First-principles data

We ran r²SCAN on La2Rh2Zn3 (space group #12) and found that its V/N is 20.1 A^3/atom.